DFT results

HSE06 gives the (010) FePt3Ni4 surface (Immm) (7.5 Å thick film) (remark: doubtful: it includes the strain energy of another functional's geometry) a surface energy of 1.88 J/m².
LDA predicts that the (100) CeIr2Sn2 surface (P4/nmm) (8.8 Å thick film) (remark: doubtful: it includes the strain energy of another functional's geometry) has a surface energy of 1.10 J/m².
HSE06 gives the (010) SrAu2SiSe4 surface (I222) (15.4 Å thick film) a surface energy of 0.34 J/m².
HSE06 gives the (110) RhCo2Al3 surface (P4/mmm) (4.1 Å thick film) (remark: doubtful: it includes the strain energy of another functional's geometry) a surface energy of 1.89 J/m².
LDA predicts that the (001) β-iron monoboride surface (Pnma) (5.9 Å thick film) (remark: doubtful: it includes the strain energy of another functional's geometry) has a surface energy of 3.82 J/m².
MACE-MPA-0 (machine-learned potential) gives the (100) SrLa5Ag6 surface (Cmmm) (8.0 Å thick film) a surface energy of 0.66 J/m².
PBEsol predicts that the (0001) surface of D019 Ti3Sn (P63/mmc) (9.4 Å film) has a surface energy of 1.74 J/m².
sX-LDA predicts that the (100) magnesium titanate surface (P-1) (10.0 Å thick film) (remark: doubtful: it includes the strain energy of another functional's geometry) has a surface energy of 0.91 J/m².
r2SCAN gives the (010) surface of Co2PdNi3 (C2/m) (11.4 Å film) a surface energy of 2.40 J/m².
PBEsol predicts that the (10-10) Y2Pd6Sb3 surface (P-62m) (6.6 Å thick film) has a surface energy of 1.13 J/m².
PET-OMat-S (machine-learned potential) gives the (100) surface of SrRh2Al2 (P4/nmm) (8.6 Å film) a surface energy of 1.16 J/m².
r2SCAN gives the (010) RuIrCo3 surface (Imm2) (3.5 Å thick film) (remark: doubtful: it includes the strain energy of another functional's geometry) a surface energy of 2.36 J/m².
LDA gives the (001) RuCoAl surface (Cmcm) (10.6 Å thick film) (remark: doubtful: it includes the strain energy of another functional's geometry) a surface energy of 2.23 J/m².
r2SCAN gives the (11-20) SrNiTeO6 surface (P312) (10.0 Å thick film) (remark: doubtful: the cells may be in different spin or electronic states, so their differences needn't come from the stated change) a surface energy of 1.47 J/m².
PET-MAD-S 1.6 (machine-learned potential) predicts that the (001) CaSn2Bi2 surface (Cmcm) (4.6 Å thick film) has a surface energy of 0.29 J/m².
HSE06 gives the (10-10) surface of ScRh4Ga3 (R-3m) (5.0 Å film) (remark: doubtful: it includes the strain energy of another functional's geometry) a surface energy of 1.96 J/m².